* CV₂, (10-10)-oriented film, about 10 Å thick, with Ta for the outermost V: GGA-PBE net magnetic moment μ 0.0 Bohr magnetons per atom
* TiTaNbC3 (Imm2): GGA-PBEsol volume 11 Å3/atom
* CuSe (No. 216): PBE+D4 calculated bandgap 0.0 eV
* CoFe(11-20) surface (No. 187), 6.1 Å film: GGA-PBEsol work function Φ 4.1 eV
* BiLiSeTe(100) surface (No. 31), 4.5 Å film: SCAN conduction band minimum below the vacuum level 3.7 eV
* AgZr₂(001) surface (No. 139), 6.0 Å film: GGA-PBE work function Φ 3.8 eV
* AsCV₂(11-20) surface (No. 194), 4.6 Å film: GGA-PBEsol mean density of states in a window of roughly ±0.2 eV centred on EF 0.933 states/eV per atom
* Ge5SiN8 (I-4), C substituting for N (next to 3 Ge), 1 in 16: GGA-PBEsol cell parameter a 6.799 angstrom, unit cell dimension c 6.736 angstrom, average bond length at the dopant site (3 nearest neighbors) 1.889 angstrom, change in average atomic volume 1.045 %
* cinnabar HgTe(10-10) surface, 13.7 Å film: r²SCAN (remark: doubtful: it includes the strain energy of another functional's geometry) surface energy γ 0.2 J/m2
* C₃Ge₅Si₂(11-20) surface (No. 160), 6.9 Å film: GGA-PBE ⟨dNN⟩ 2.022 angstrom, geometric slab thickness excluding atomic radii 6.940 angstrom, separation of the closest pair of atoms 1.827 angstrom
* chalcopyrite CuInSe₂ (No. 122), Al incorporated on the In sublattice (Al_In), 1 in 8: WC (remark: doubtful: it includes the strain energy of another functional's geometry) ΔE_sub -0.7 eV
* NbW(010) surface (No. 65), 4.5 Å film: GGA-PBEsol mean density of states in a window of roughly ±0.2 eV centred on EF 1.188 states/eV per atom
* O₆Pb₂RuTi (No. 87), F incorporated on the O sublattice (F_O) (site 1 of 2), 8.33% F: GGA-PBEsol mean density of states in a window of roughly ±0.4 eV centred on EF 0.343 states/eV per atom, spin polarization ratio near the Fermi energy -43.22 %, net μ_spin per cell 2.949 Bohr magnetons
* alpha-quartz GeO₂: GGA-PBE formation enthalpy -1.6 eV/atom; vs experimental value: formation enthalpy = -551 kJ/mol (hexagonal, 298 K)
* B20 RuSi, As incorporated on the Si sublattice (As_Si), 1 in 16: PW91 (remark: doubtful: it includes the strain energy of another functional's geometry) ΔE_sub 1.3 eV
* CuCrO2 (C2/m), neutral Cr-on-Cu antisite, 32-atom cell: HSE calculated maximum gap around the Fermi energy 1.736 eV, calculated E_LUMO − E_HOMO 1.736 eV, net μ_spin per cell 5 Bohr magnetons, largest local spin magnetic moment μ_spin 4.059 Bohr magnetons; vs experimental value: undoped CuCrO2 (R-3m): band gap = 3.2 eV